DFT results

PBEsol on HSE06 geometries run on α-quartz SiO2, Zr on the Si site paired with As on the Si site, charge 0, spin 1/2, about C1 symmetry, nucleus: Si with 4 O at 1.61 to 1.63 Å, 3.11 Å from the atom with the most spin (remark: this charge is never the stable one) finished: net unpaired spin inside the atomic Voronoi polyhedron = 0.010 electrons
r2SCAN on HSE06 geometries run on 4H-SiC (space group P6_3mc), Cl on the C site paired with B on the Si site, 4H polytype, charge +1, spin 1/2, on the hexagonal site of C and the quasi-cubic site of Si, about C1 symmetry, nucleus: Cl with 3 Si at 2.20 to 2.48 Å and 1 B at 2.36 Å, part of the defect, 2.48 Å from the atom with the most spin finished: net unpaired spin inside the atomic Voronoi polyhedron = 0.019 electrons